First-principles data

Within rev-vdW-DF2, an ordered monolayer of the thiol C4H10S (R-SH → RS* + H*, R = butyl, H* on a surface anion) on bare wurtzite ZnO(10-10) (2.98 molecules per nm², 1 per cell) (remark: this kind of calculation missed its lab check; such changes were mostly too negative) is found to have a change in work function on coating (the step in the vacuum level, with no band bending) of -1.52 eV. Within r2SCAN+rVV10, vacancy-compensated Er-doped Hf0.5Zr0.5O2 in the antipolar Pbca structure, 12.5% Er on cation sites, 3.12% V_O on O sites (stress-free, one quasi-random Hf14Zr14Er4O62 cell) is found to have an effective coordination number of Er of 6.7, a mean bond length of Er of 2.275 Å, an effective coordination number of Hf of 6.6, a mean bond length of Hf of 2.124 Å, an effective coordination number of Zr of 6.6 and a mean bond length of Zr of 2.142 Å. Within RPBE//rev-vdW-DF2, PF3* on Ir(111) (1.03 nm² cell) is found to have a mean adsorption energy per adsorbate (negative if bound) (6.8 per nm²) of -0.11 eV. An ordered monolayer of the carboxylic acid C12H24O2 (R-COOH → RCOO* + H*, R = undecyl, H* on a surface anion) on pristine (111) face of Cu2O (4.84 molecules per nm², 3 per cell) was studied in optB88-vdW on rev-vdW-DF2 geometries (remark: not checked against measurements; a non-stoichiometric surface may be more stable; not every molecule is bonded to the surface; protons moved, so the layer isn't quite the equation's product; includes a rearrangement of the surface), where its reaction energy per molecule (from the uncoated surface and the gas, negative if favourable) equals -2.60 eV. The initial uptake of (1-ethyl-1,4-cyclohexadiene)(ethylbenzene)ruthenium after the inhibitor 3-hexyne (100 Pa; a layer with a one-molecule gap in each cell wherever it stays) on clean TiN(100) versus NH2/NH-terminated amorphous Si3N4 (4.3 and 4.3 nm⁻², respectively) (precursor at 10 Pa) was studied in transition-state theory on r2SCAN+rVV10 (no better than guessing on published processes) (remark: this method missed its lab check on sticking probabilities; first steps on ideal surfaces, not a film's selectivity; one patch of a glass that a learned potential made; the limits are for a further step that takes 1 s or no time; the slab has a lower form; this approach missed its lab check on selectivity; uptake on Si3N4 is rough; uptake on TiN(100) is rough), where its lower limit of log10 of the uptake rate on TiN(100) over that on Si3N4 (150 °C) equals -4.4 and its upper limit of log10 of the uptake rate on TiN(100) over that on Si3N4 (150 °C) equals -2.1. An In atom (neighbours O at 2.09, 2.17, 2.19, 2.32, 2.34 and 2.38 Å; nearest metal Ga at 2.99 Å; 5.09 Å from the defect) at an O vacancy holding one H (charge 0; as H on metal; the missing O was bonded to 2 In and 1 Zn; nearest metals Zn at 1.7 Å, In at 2.3 Å, In at 2.4 Å, Ga at 3.2 Å and Ga at 3.7 Å) in reduced-density amorphous InGaZnO4 (ρ = 4.75 g cm⁻³) was studied in r²SCAN (remark: a learned potential made the glass; this form is never the stable one in HSE06), where its net s spin on the atom (in its PAW sphere) equals 0.005 electrons, its net p spin on the atom (in its PAW sphere) equals 0.004 electrons and its net d spin on the atom (in its PAW sphere) equals 0.001 electrons. A C atom (bonded to 3 H and C; 2.7 Å above the adsorbate-free surface's top heavy atom) of intact adsorbed Ru(EtCp)2 on clean α-Al2O3(0001) (coverage 0.73 per nm²) was studied in HSE06 ΔSCF on r2SCAN+rVV10 geometries (remark: its lab check passed, but had no case like this), where its core-level C 1s binding energy (from the vacuum level of the adsorbate-free surface, calibrated to one measured line) equals 290.70 eV. A surface N atom (bonded to 4 Al; 2.4 Å below the surface's top heavy atom; one of 12 alike) of AlN(0001), with OH on three in four of the top Al atoms and H2O on the rest was studied in r2SCAN ΔSCF on r2SCAN+rVV10 geometries (remark: its lab check passed, but had no case like this; the slab has an unscreened polarization field; the surface is metastable, as it has a lower form; the slab's own field lowers the top's lines by roughly 0.55 eV against the substrate's), where its core-level N 1s binding-energy shift (relative to the substrate's own line) equals -0.16 eV and its initial-state part of the N 1s shift (relative to the substrate's own line) equals -0.35 eV. Pt3 cluster on freestanding monolayer MoS2 with one in 16 top S atoms missing (lowest flat-lying form) was studied in r2SCAN+rVV10, where its shortest Pt-Pt distance within the cluster equals 2.53 Å, its shortest distance to a surface S atom equals 2.35 Å, its net Bader charge on the cluster equals -0.20 e, its net Hirshfeld spin moment on the cluster equals 0.0 μB and its adhesion energy against the free cluster frozen in this shape (positive if bound) equals 6.62 eV. Within r2SCAN+rVV10, wurtzite AlN containing 41.7 at.% lutetium relative to total cations (stress-free, one quasi-random Al28Lu20N48 cell) is found to have a volume per cation site of 25.22 Å³, a c/a ratio of 1.526 and a mean internal parameter u of 0.3953. Within r2SCAN on HSE06 geometries, the complex formed by hydrogen at an interstitial site and hydrogen at an interstitial site (H_i–H_i) in rutile (TiO2) (charge 0, spin 1, about C1 symmetry, nucleus: Ti with 6 O at 1.99 to 2.04 Å, 5.46 Å from the atom with the most spin) (remark: hardly checked against measurements for such a metal; the orbital term is left out, and may be large; in a test radical the isotropic part was over 25% off the all-electron value) is found to have an axial ⁴⁷Ti hyperfine coupling b (A∥ = a + 2b) of 4.05 MHz. A C atom (in C3H7O; bonded to 3 H and C; one of 2 alike) of reacted acetone (turned into C3H7O (with H from the slab, on Si)) on Si(100)-(2×1) with the dangling bond of every dimer atom saturated by one H (coverage 0.85 per nm²) was studied in HSE06 ΔSCF on r2SCAN+rVV10 geometries (remark: other products may be lower), where its core-level C 1s binding energy (from the vacuum level of the adsorbate-free surface, calibrated to one measured line) equals 289.47 eV. Within ωB97M-V/C-PCM//B3LYP-D4, hydrolytic Si–N scission by H3O⁺(aq) in SiH(NH2)2-NHSiH3 (H-rich nitride/polysilazane cluster model) (3 further explicit waters, etchant at 1 mol/L, associative path) (remark: this method missed its lab check; probably overstates the barrier, as another protonated group would leave first; another path, with a much lower barrier, may be taken instead; ωB97M-V's Si-N barriers are far below those from measured etch rates) is found to have a Gibbs energy barrier at 25 °C (largest rise from the reactants or any minimum reached first) of 64.9 kJ/mol and a log10 of the Eyring rate per bond in s⁻¹ (25 °C, 1 mol/L of etchant) of 1.4. Within r2SCAN-D4//ωB97X-D3(BJ), the dissociation of AsF5 into AsF4 and F in the gas phase (remark: not checked against measurements) is found to have a bond dissociation energy at 0 K of 4.18 eV. The complex formed by a fluorine substitutional on oxygen and a fluorine substitutional on oxygen (F_O–F_O) in alpha-quartz SiO2 in No. 154 (charge -1, spin 1/2, about C1 symmetry, nucleus: F with 1 Si at 1.65 Å, part of the defect, 1.65 Å from the atom with the most spin) was studied in PBEsol on HSE06 geometries (remark: this charge is never the stable one), where its net spin on the atom (in its Voronoi cell) equals 0.034 electrons. An O atom (bonded to 3 In and 1 Zn; 3.51 Å from the defect) at interstitial H (charge -1; as a hydroxyl; nearest metals Zn at 2.4 Å, Zn at 2.5 Å, In at 2.5 Å, In at 2.9 Å and In at 3.3 Å) in a-In–Ga–Zn–O with cation ratio In:Ga:Zn = 5:1:3 was studied in r²SCAN (remark: such values missed their lab check; a learned potential made the glass; it may ionize in a larger cell; metals trap two of the electrons, and in HSE06 such forms are almost never as stable as charge +1; includes a lasting rearrangement of the glass), where its quadrupole coupling C_Q of ¹⁷O equals 1.76 MHz and its field-gradient asymmetry η equals 0.27. the (101) twin plane in monoclinic HfO2 was studied in r²SCAN (remark: not checked against measurements), where its grain boundary energy equals 0.624 J/m² and its excess volume per area equals 0.10 Å. Within RPBE//rev-vdW-DF2, the reaction Ru(Me-amd)2(CO)* → Ru(Me-amd)(CO)* + Me-amd* on Al-terminated RuAl(100) (Me-amd: N,N'-dimethylacetamidinate) (remark: this method puts whole depositions too far uphill) is found to have a reaction energy (each species adsorbed separately) of -1.14 eV. atomic sulfur adsorbed on the clean (110) facet of W (coverage 0.88 per nm²) was studied in vdW-DF2 (remark: the same calculation in r2SCAN+rVV10 missed its lab check), where its adsorption energy (negative if bound) equals -5.41 eV. Within r2SCAN on r2SCAN+rVV10 geometries, one H2 molecule in amorphous Ta2O5 (at one cell's bottleneck, in a ring of 5 Ta and 5 O atoms, centred 1.69 Å from the nearest atom of the undisturbed glass, closest contact H to O 1.92 Å) (remark: not checked against measurements; a learned potential made the glass) is found to have a barrier to permeation (highest point of the easiest path through the glass, relative to the free gas) of 1.62 eV and a barrier to diffusion (highest point of the easiest path through the glass, relative to the lowest site) of 1.44 eV. An In atom (bonded to 5 O and 1 H; to 5 O without the defect; 2.22 Å from the defect) at an O vacancy holding two H (charge +2; as one H on metal and a hydroxyl; the missing O was bonded to 4 In; nearest metals In at 2.0 Å, In at 2.2 Å, In at 2.3 Å, In at 2.5 Å and Ga at 3.5 Å) in a-In–Ga–Zn–O with cation ratio In:Ga:Zn = 3:1:2 was studied in LAK on r2SCAN geometries (remark: such values missed their lab check, which had only other elements; a learned potential made the glass; includes a lasting rearrangement of the glass), where its quadrupole coupling C_Q of ¹¹⁵In equals 215 MHz. a single gas-phase pair of neutral Be and Rb atoms (lowest electronic state found, relative to the separate atoms) was studied in scalar-relativistic MP2 (remark: not checked against measurements), where its interaction energy (0.1 Å apart) equals 10255.4 eV, its interaction energy (0.125 Å apart) equals 7096.4 eV, its interaction energy (0.15 Å apart) equals 5128.7 eV, its interaction energy (0.2 Å apart) equals 2951.6 eV, its interaction energy (0.25 Å apart) equals 1887.6 eV and its interaction energy (0.3 Å apart) equals 1303.9 eV. Within optB88-vdW//rev-vdW-DF2, the CH2CCC adsorbate on Ru(10-15) (remark: the same calculation in rev-vdW-DF2 missed its lab check) is found to have a formation energy (against CH4(g) and H2(g)) of 4.05 eV. Ta(HCl)(NH2)Cl adsorbed on N-terminated ε-TaN(10-11) was studied in rev-vdW-DF2 (remark: some starts fell apart, so it may be short-lived), where its net Bader charge on the adsorbate equals 0.47 e, its work function change on adsorption (one adsorbate per 1.12 nm²) equals -0.21 eV and its highest harmonic wavenumber of the adsorbate equals 3418 cm-1.